DFT-PBEsol gives Cs4(N3)3I in Im-3 a magnetic moment of 0.0 μB/atom.
r2SCAN+rVV10 predicts that LiSGaF (LiSrGaF6) in P-31c has a volume of 13 Å³/atom.